DFT results

## S substituting for Si at the Σ11 (113)[1-10] symmetric tilt grain boundary in fluorite CoSi2, 1.07 solute atoms per nm²
r²SCAN results
remark: not checked against measurements
energy of segregation from the same kind of site in bulk CoSi2 to the most stable site (negative if bound): -0.36 eV